Crystal, Space group, Functional, net spin moment [μB/atom]
CHF, Amm2, r²SCAN+D4, 0.00